{"compound": "Ag (metallic silver)", "system": "(311) surface plane, 7.3 Å slab", "method": "SCC-DFTB (tight binding)", "density of states within about 0.2 eV of the Fermi level [states/eV per atom]": 0.336}
{"compound": "Nb₂TaW₃", "space_group": "#10", "method": "r2SCAN", "lattice constant a [Å]": 2.788, "lattice constant b [Å]": 4.565, "lattice constant c [Å]": 7.914, "density [g/cm³]": 15.14, "mean distance to the nearest neighbour [Å]": 2.788, "mean distance from W to its 8 nearest neighbours [Å]": 2.794}
{"compound": "Br₃LiSn", "space_group": "#11", "method": "HSE06", "theoretical band gap [eV]": 3.33}
{"compound": "Mo₅Nb₆Pt", "space_group": "#12", "system": "Mo_Nb⁰ defect (next to 7 Mo, 6 Nb and 1 Pt), 24 atoms per supercell", "method": "HSE06", "density of states within about 0.4 eV of the Fermi level [states/eV per atom]": 0.433}
{"compound": "K₂NaNbSe₄", "space_group": "#121", "system": "(100) surface plane, 4.0 Å slab", "method": "PET-OMat-S+D3(BJ) (machine-learned potential)", "surface energy [J/m2]": 0.33}
{"compound": "AgGe₂Hf", "space_group": "#129", "system": "(101) surface plane, 10.7 Å slab", "method": "PBEsol", "surface energy [J/m2]": 1.64}
{"compound": "CdHgOSe", "space_group": "#29", "system": "(100) surface plane, 13.4 Å slab", "method": "r2SCAN+rVV10", "remark": "doubtful: it includes the strain energy of another functional's geometry", "surface energy [J/m2]": 0.54}
{"compound": "Al₂MgSe₄", "space_group": "#121", "system": "Cl_Se defect, 1 out of 20", "method": "HSE06", "remark": "doubtful: this method may have relaxed the cell to another structure than the given one", "theoretical widest gap near the Fermi level [eV]": 2.308, "theoretical gap between filled and empty levels [eV]": 0.000}
{"compound": "Cd₃Mg₃S₄Te₂", "space_group": "#6", "system": "Vac_S⁰ defect (next to 3 Cd and 1 Mg), 24-atom simulation cell, with respect to the elemental phases", "method": "PBEsol", "defect formation energy [eV]": 2.84}
{"compound": "Sr2MgAg", "space_group": "P4/mmm", "method": "r2SCAN", "density of states within about 0.2 eV of the Fermi level [states/eV per atom]": 0.854}
{"compound": "AlNiRuTi", "space_group": "#216", "system": "Ti_Ni⁰ defect, 32 atoms per supercell", "method": "BLYP", "density of states within about 0.4 eV of the Fermi level [states/eV per atom]": 0.667}
{"compound": "Hf2Zr3Sb3", "space_group": "P63/mcm", "system": "neutral H interstitial, 32-atom cell", "method": "OFR2", "density of states within about 0.4 eV of the Fermi level [states/eV per atom]": 0.744}
{"compound": "N₂Si", "space_group": "#205", "system": "(110) surface plane, 7.9 Å slab", "method": "LDA", "remark": "doubtful: it includes the strain energy of another functional's geometry", "surface energy [J/m2]": 4.98}
{"compound": "rock-salt strontium monoxide", "experiment": "band gap = 5.8 eV", "method": "evGW0@PBEsol", "theoretical band gap [eV]": 5.19}
{"compound": "Ag₆BaSr₂", "space_group": "#191", "system": "Agᵢ⁰ defect, 27 atoms per supercell", "method": "optB88-vdW", "density of states within about 0.4 eV of the Fermi level [states/eV per atom]": 0.392}
{"compound": "Pd2InS3", "space_group": "P-3m1", "system": "P substituting for S, 1 in 18", "method": "PBEsol", "density of states within about 0.4 eV of the Fermi level [states/eV per atom]": 0.368}
{"compound": "Cs2CdAsH", "space_group": "P21/m", "method": "LDA", "remark": "doubtful", "hole mass (harmonic mean over directions) [m_e]": 3.002}
{"compound": "tr6-calcium disilicide", "system": "Vac_Si⁰ defect (site 1 of 2), in the silicon-rich limit, using a cell of 24 atoms", "method": "SCAN+rVV10", "remark": "doubtful: it includes the strain energy of another functional's geometry", "defect formation energy [eV]": 1.12}
{"compound": "Bi₄Sb₂Se₄Te₅", "space_group": "#8", "method": "HSE06+D3", "mean spacing of the layers [Å]": 10.22}
{"compound": "ordered Mg₀.₅Cd₀.₂₅Zn₀.₂₅Se", "space_group": "#121", "system": "(100) surface plane, 11.8 Å slab", "method": "PBEsol", "surface energy [J/m2]": 1.06}
{"compound": "GeMgPdPt", "space_group": "#216", "method": "rSCAN", "density of states within about 0.4 eV of the Fermi level [states/eV per atom]": 0.429}
{"compound": "RhCo2Ni2Al5", "space_group": "P4/mmm", "system": "(110) surface, 6.1 Å film", "method": "r2SCAN", "density of states within about 0.2 eV of the Fermi level [states/eV per atom]": 0.409, "largest spin moment on one atom [μB]": 1.031}
{"compound": "LaAlGeO5", "space_group": "C2/c", "system": "neutral O vacancy (next to 1 Ge), 48-atom cell", "method": "r2SCAN", "mean outward shift of the defect site's first shell of neighbours [Å]": -0.262, "largest shift of a host atom [Å]": 0.343}
{"compound": "CaRuSn", "space_group": "#129", "system": "(100) surface plane, 11.3 Å slab", "method": "HSE06", "work function [eV]": 3.54}
{"compound": "As₂S₂Ti₇", "space_group": "#44", "system": "Cl_S defect, 1 out of 6", "method": "r2SCAN", "substitution energy [eV]": 2.35}
{"compound": "Mg3Zn4Se7", "space_group": "R3m", "method": "HSE06", "remark": "doubtful: it includes the strain energy of another functional's geometry", "energy of formation [eV/atom]": -1.10}
{"compound": "CHf₂NZr₂", "space_group": "#65", "system": "(100) surface plane, 11.3 Å slab", "method": "r2SCAN", "density of states within about 0.2 eV of the Fermi level [states/eV per atom]": 0.650}
{"compound": "O₅PbTi₂", "space_group": "#59", "system": "Vac_O⁰ defect (2-fold site), 32-atom simulation cell, with respect to the elemental phases", "method": "HSE06", "defect formation energy [eV]": 5.53}
{"compound": "rutile (titanium(IV) oxide)", "experiment": "a = 4.6 Å (rutile), density = 4.2 g/cm³ (rutile, specific gravity)", "method": "r2SCAN", "lattice constant a [Å]": 4.602, "lattice constant c [Å]": 2.961, "density [g/cm³]": 4.230, "mean distance to the nearest neighbour [Å]": 1.952, "shortest distance between two atoms [Å]": 1.952}
{"compound": "Pd₃W", "system": "(100) slab, t_film ≈ 9 Å, surface ∥ parent {0001}_hex, Pt replacing the outermost Pd", "method": "PBEsol", "density of states within about 0.2 eV of the Fermi level [states/eV per atom]": 0.691}
{"compound": "BaBi₂Mn₂", "space_group": "#139", "system": "(100) surface plane, 6.8 Å slab", "method": "PBEsol", "remark": "not the ground state", "density of states within about 0.2 eV of the Fermi level [states/eV per atom]": 0.676, "largest spin moment on one atom [μB]": 3.075}
{"compound": "LiLuSTe", "space_group": "P3m1", "system": "(11-20) surface, 10.2 Å film", "method": "HSE06", "electron affinity [eV]": 2.79}